r2SCAN meta-GGA run on Ga4Ir2YLa (space group Amm2, orthorhombic) (remark: elastically unstable) finished: elastic constant (C11) = 105 GPa, elastic constant (C12) = 116 GPa, elastic constant (C13) = 58.3 GPa, elastic constant (C22) = 192 GPa, elastic constant (C23) = 81.4 GPa, elastic constant (C33) = 102 GPa
r2SCAN meta-GGA run on InSr4O5 (space group I4, tetragonal) finished: elastic constant (C16) = 4.5 GPa
r2SCAN meta-GGA run on Ag2PO4 (space group P-1, triclinic) finished: elastic constant (C11) = 185 GPa, elastic constant (C12) = 57.1 GPa, elastic constant (C13) = 51.9 GPa, elastic constant (C22) = 95.8 GPa, elastic constant (C23) = 43.0 GPa, elastic constant (C33) = 88.5 GPa
r2SCAN meta-GGA run on RuFeHfSi (space group F-43m, cubic) finished: elastic constant (C11) = 422 GPa, elastic constant (C12) = 141 GPa, elastic constant (C44) = 109 GPa
r2SCAN+rVV10 run on C8H16N2O6Zn (space group P21/c) finished: elastic constant (C44) = 11.0 GPa, elastic constant (C55) = 12.5 GPa, elastic constant (C66) = 18.7 GPa, elastic constant (C15) = -11.2 GPa, elastic constant (C25) = -5.8 GPa, elastic constant (C35) = -6.2 GPa
r2SCAN meta-GGA run on YBaF5 (space group C2/c, monoclinic) finished: elastic constant (C46) = 9.2 GPa
r2SCAN meta-GGA run on Ni8HfY3 (space group R3m, rhombohedral) finished: elastic constant (C11) = 229 GPa, elastic constant (C12) = 103 GPa, elastic constant (C13) = 94.6 GPa, elastic constant (C33) = 233 GPa, elastic constant (C44) = 55.4 GPa, elastic constant (C14) = -10.9 GPa
r2SCAN meta-GGA run on Pt7Mn3 (space group C2/m, monoclinic) finished: elastic constant (C11) = 316 GPa, elastic constant (C12) = 181 GPa, elastic constant (C13) = 134 GPa, elastic constant (C22) = 287 GPa, elastic constant (C23) = 166 GPa, elastic constant (C33) = 336 GPa